DD-r²SCAN gives an O–H defect pair (O_F–H_i) in cubic calcium difluoride (Fm-3m, No. 225) (most stable configuration of each charge state) (remark: not checked against measurements) a V_rel (q = 0) of 4.1 Å^3, a biaxial strain coefficient of the formation energy, (001) plane, tensile strain positive, charge state q = 0 of -35 meV/%, a rate of change of the formation energy with uniaxial-stress tensile strain along [110], q = 0, lowest value over orientations of -22 meV/% and a strain derivative of the defect formation energy for uniaxial stress along [110] (tensile strain positive), charge state 0, maximum over defect orientations of 3 meV/%.
r²SCAN gives Tc on the Zr site (TcZr) in monoclinic zirconium(IV) oxide (most stable configuration of each charge state) (remark: not checked against measurements) a V_rel (q = 0) of -1.2 Å^3.
RPBE predicts that substitutional Nb (NbTi) in hcp titanium (remark: the same calculation in PBEsol missed its lab check) has a relaxation volume of 1.1 Å^3, a dE_f/dε for biaxial strain in the (001) plane, tension positive of 7 meV/% and a strain coefficient of the formation energy for uniaxial stress along [100], tension positive of 2 meV/%.
HSE06 gives interstitial Pd in β-Si3N4 (P63/m) (in the lowest form on its migration path) (remark: not checked against measurements) a V_rel (q = 0) of 2.9 Å^3.
r²SCAN predicts that Cl on the Cu site (ClCu) in orthorhombic Cu3Al (Pmmn, No. 59) (Cu 2b site, a < b) has a relaxation volume in a 192-site supercell of 11.2 Å^3, a nearest defect atom–Cu distance of 2.47 Å, a Δr(Cl), displacement of the defect atom from the site centre of 0.27 Å and a net atomic charge of the Cl defect atom from Bader analysis of -0.78 e.
HSE06 gives a H interstitial (H_i) in cubic carbon (Fd-3m, No. 227) (most stable configuration of each charge state) a relaxation volume of the defect with charge +1, electron chemical potential at the VBM of 3.5 Å^3, an Ω_rel for q = +1 with E_F at the conduction-band minimum of 4.3 Å^3, a min. slope of formation energy vs. (001) biaxial tensile strain across orientational variants of the defect, q = +1, E_F = VBM of -179 meV/%, a largest (most positive) strain derivative of the formation energy among defect orientations, (001) biaxial tension, charge state +1, Fermi level at the valence band maximum of -178 meV/%, a lowest slope of formation energy vs. tensile strain among defect orientations, uniaxial stress along [110], charge +1, Fermi level at the valence band maximum of -135 meV/% and a maximum strain derivative of the defect formation energy over orientations, uniaxial tension along [110], charge state +1, Fermi level at the VBM of -42 meV/%.
HSE06 predicts that a Ga–F defect pair (Ga_Si–F_i) in elemental silicon-I (most stable configuration of each charge state) has a V_rel (q = 0) of 17.0 Å^3, a lower bound over defect orientations of the formation energy change per unit tensile biaxial strain in the (001) plane, defect charge 0 of -135 meV/%, an upper bound over defect orientations of the formation energy change per unit tensile biaxial strain in the (001) plane, defect charge 0 of -128 meV/%, a rate of change of the formation energy with uniaxial-stress tensile strain along [110], q = 0, lowest value over orientations of -105 meV/% and a strain derivative of the defect formation energy for uniaxial stress along [110] (tensile strain positive), charge state 0, maximum over defect orientations of -21 meV/%.
r²SCAN predicts that a Sc–vacancy defect pair (ScAl–VAl) in α-aluminum(III) oxide (R-3c, No. 167) (in the lowest-energy configuration along its migration path) (remark: a rival form or path lies close; not checked against measurements) has a relaxation volume of the defect with charge -3, electron chemical potential at the VBM of 13.5 Å^3 and an Ω_rel for q = -3 with E_F at the conduction-band minimum of -10.3 Å^3.
r²SCAN predicts that B on Si's site next to a vacancy of Si in 4H-SiC (P63mc) (in the lowest form on its migration path) (remark: a rival form or path lies close; not checked against measurements) has a V_rel (q = 0) of -13.5 Å^3.
r²SCAN predicts that Se on the N site (SeN) in 2H-aluminium nitride (most stable configuration of each charge state) (remark: not checked against measurements) has a relaxation volume of the defect with charge +1, electron chemical potential at the VBM of 15.9 Å^3, an Ω_rel for q = +1 with E_F at the conduction-band minimum of 22.7 Å^3, a slope of defect formation energy vs. (001) biaxial tensile strain, charge state +1, Fermi level at VBM of -224 meV/% and a first derivative of the defect formation energy with respect to tensile strain, [100] uniaxial stress, q = +1, Fermi level pinned at the top of the valence band of -80 meV/%.
DD-r²SCAN predicts that Cr on the Mg site (CrMg) in periclase (magnesium monoxide) (most stable configuration of each charge state) (remark: not checked against measurements) has a relaxation volume of the defect with charge +1, electron chemical potential at the VBM of -0.7 Å^3 and an Ω_rel for q = +1 with E_F at the conduction-band minimum of 9.6 Å^3.
PBEsol gives a Ga–vacancy defect pair (GaCo–VCo) in CaF2-type cobalt disilicide (in the lowest-energy configuration along its migration path) (remark: not checked against measurements) a relaxation volume of 5.3 Å^3.
r²SCAN predicts that an As antisite on the B site (AsB) in c-boron monoarsenide (most stable configuration of each charge state) (remark: not checked against measurements) has a V_rel (q = 0) of 18.2 Å^3, a biaxial strain coefficient of the formation energy, (001) plane, tensile strain positive, charge state q = 0 of -246 meV/% and a dE_f/dε (uniaxial stress ∥ [110], tensile ε > 0, q = 0) of -121 meV/%.
PBEsol predicts that Y on Zr's site in rock-salt ZrN (Fm-3m) (remark: not checked against measurements) has a relaxation volume of 3.9 Å^3, a dE_f/dε for biaxial strain in the (001) plane, tension positive of -106 meV/% and a strain coefficient of the formation energy for uniaxial stress along [100], tension positive of -44 meV/%.
PBEsol gives a Mg interstitial (Mg_i) in zircon-type hafnium(IV) silicate (in the lowest-energy configuration along its migration path) (remark: not checked against measurements) a relaxation volume of the defect with charge +2, electron chemical potential at the VBM of 8.4 Å^3 and an Ω_rel for q = +2 with E_F at the conduction-band minimum of 15.7 Å^3.
DD-r²SCAN gives As on the Si site (AsSi) in alpha-quartz silicon(IV) oxide (most stable configuration of each charge state) (remark: not checked against measurements) a relaxation volume of the defect with charge -1, electron chemical potential at the VBM of 22.1 Å^3, an Ω_rel for q = -1 with E_F at the conduction-band minimum of 1.4 Å^3, a slope of defect formation energy vs. (001) biaxial tensile strain, charge state -1, Fermi level at VBM of -96 meV/%, a lowest slope of formation energy vs. tensile strain among defect orientations, uniaxial stress along [100], charge -1, Fermi level at the valence band maximum of -58 meV/% and a maximum strain derivative of the defect formation energy over orientations, uniaxial tension along [100], charge state -1, Fermi level at the VBM of -10 meV/%.